| formula | symmetry | system | theory | density of states within about 0.4 eV of the Fermi energy [states/eV per atom] |
|---|---|---|---|---|
| La2Ru2CGe2 | C2/m, no. 12 | point defect B_C, 1 in every 4 substituted | vdW-DF3-opt1 | 0.517 |
| Hf2Ta3VC6 | P3m1, no. 156 | point defect Sc_Hf (site 2 of 2), 1 in every 8 substituted | DFT (PBEsol) | 0.296 |